Calculated properties

ScGa3 on Si(110) | r2SCAN with HSE06 band edges (remark: this method failed its lab check) | electron barrier: 0.36 eV | hole barrier: 0.75 eV
monolayer SnS2 on ZrSiSe | r2SCAN+rVV10 with HSE06 band edges (remark: this method failed a lab check: a barrier's change between two contacts, against spectra) | electron barrier: 0.296 eV | hole barrier: 2.167 eV
ScAu on an AlN(0001) substrate | r2SCAN with HSE06 band edges (remark: this method failed its lab check) | electron barrier: 2.82 eV | hole barrier: 2.78 eV
amorphous Hf0.9Al0.1O1.19N0.51 on GaP | r2SCAN with hybrid band edges (remark: a learned potential made the glass; this method failed its lab check) | electron barrier: 0.729 eV | hole barrier: 1.415 eV
Cmc2$_1$ Gd$_3$GaO$_6$(110) covered by P4/mmm TiAl(101) | r2SCAN+rVV10 with HSE06 band edges (remark: this method failed a lab check: a barrier's change between two metals on one substrate; 4f levels left out) | electron barrier: 1.64 eV | hole barrier: 3.69 eV
Au$_3$In on an AlN(0001) substrate | r2SCAN with HSE06 band edges (remark: this method failed its lab check) | electron barrier: 2.34 eV | hole barrier: 3.27 eV
Ni2P on GaN(0001) | r2SCAN with HSE06 band edges (remark: this method failed its lab check) | electron barrier: 1.38 eV | hole barrier: 1.77 eV
TaC on a 6H-SiC(000$\bar{1}$) substrate | r2SCAN with HSE06 band edges (remark: this method failed its lab check) | electron barrier: 0.07 eV | hole barrier: 2.83 eV
Fddd TiSi2(111) on P-4m2 AlInP2(100) [zincblende (110)] | r2SCAN+rVV10 with HSE06 band edges (remark: this method failed a lab check: a barrier's change between two metals on one substrate) | electron barrier: 0.86 eV | hole barrier: 1.32 eV
P$\bar{3}$1m SrSb$_2$O$_6$(10$\bar{1}$2) covered by Cmcm CaAg(010) | r2SCAN+rVV10 with HSE06 band edges (remark: this method failed a lab check: a barrier's change between two metals on one substrate) | electron barrier: -0.01 eV | hole barrier: 4.86 eV
ML GaS on a ZrN(100) electrode | r2SCAN+rVV10 with HSE06 band edges (remark: the sheet didn't stay whole; this method failed a lab check: a barrier's change between two contacts, against spectra) | electron barrier: 0.576 eV | hole barrier: 2.698 eV
Ia$\bar{3}$d Y$_3$Al$_5$O$_{12}$(110) covered by I4/mmm ZrAl$_3$(101) | r2SCAN+rVV10 with HSE06 band edges (remark: this method failed a lab check: a barrier's change between two metals on one substrate) | electron barrier: 1.54 eV | hole barrier: 4.71 eV
YAs on a ZnTe(001) substrate | r2SCAN with HSE06 band edges (remark: this method failed a lab check: a barrier's change between two contacts on one III–V crystal; this method failed a lab check: a barrier's change between two nitrides or other such compounds on Si or Ge) | electron barrier: 0.97 eV | hole barrier: 0.99 eV
ZrCu$_5$ on a ZnO(0001) substrate | r2SCAN with HSE06 band edges (remark: this method failed its lab check) | electron barrier: -0.93 eV | hole barrier: 3.43 eV
Pt$_3$In on a Ge(001) substrate | r2SCAN with HSE06 band edges (remark: this method failed its lab check) | electron barrier: 0.64 eV | hole barrier: 0.02 eV
Nb3Ir on Si(001) | r2SCAN with HSE06 band edges (remark: this method failed its lab check) | electron barrier: 0.53 eV | hole barrier: 0.59 eV
I4/mmm Ba$_2$ZnN$_2$(001) covered by Fm$\bar{3}$m Pd(100) | r2SCAN+rVV10 with HSE06 band edges (remark: this method failed a lab check: a barrier's change between two metals on one substrate) | electron barrier: 0.75 eV | hole barrier: 0.44 eV
F$\bar{4}$3m CdS(110) covered by P4$_1$32 Ta$_3$Al$_2$C(110) | r2SCAN+rVV10 with HSE06 band edges (remark: this method failed a lab check: a barrier's change between two metals on one substrate) | electron barrier: -0.11 eV | hole barrier: 2.22 eV
P-6m2 ZrTe(10-10) on Pbcn Rh2S3(100) | r2SCAN+rVV10 with HSE06 band edges (remark: this method failed a lab check: a barrier's change between two metals on one substrate) | electron barrier: 0.62 eV | hole barrier: 0.53 eV
TaIr3 on AlP(110) | r2SCAN with HSE06 band edges (remark: this method failed its lab check) | electron barrier: 0.69 eV | hole barrier: 1.57 eV
P6$_3$mc BeO(10$\bar{1}$0) covered by Pmn2$_1$ WTe$_2$(001) | r2SCAN+rVV10 with HSE06 band edges (remark: this method failed a lab check: a barrier's change between two metals on one substrate) | electron barrier: 5.55 eV | hole barrier: 4.04 eV
IrSi on a Si(001) substrate, with Sn segregation | r2SCAN with HSE06 band edges (remark: this method failed its lab check) | electron barrier: 0.61 eV | hole barrier: 0.51 eV
Fm-3m YB12(110) on Fm-3m LiI(110) | r2SCAN+rVV10 with HSE06 band edges (remark: this method failed a lab check: a barrier's change between two metals on one substrate) | electron barrier: 2.58 eV | hole barrier: 2.38 eV
P63/mmc NiAs(10-10) on F-43m GaAs(110) | r2SCAN+rVV10 with HSE06 band edges (remark: this method failed a lab check: a barrier's change between two metals on one substrate) | electron barrier: 0.79 eV | hole barrier: 0.52 eV; vs observed: NiAs on GaAs: Schottky barrier for electrons 0.73 eV (n-type, as-grown textured NiAs layer, from I-V)